DFT results

crystal, space group, theory, bulk modulus K [GPa], lab value
Zn2ScTe3F, #187, PET-MAD-S 1.6 (machine-learned potential), 68, -
Mn3SeTe2, #164, MACE-MPA-0 (machine-learned potential), 47, -
AlSc2InN4, #156, PET-OMAD-S (machine-learned potential), 149, -
delta-TaN, -, PBEsol, 359, TaN (phase not stated): bulk modulus = 288 GPa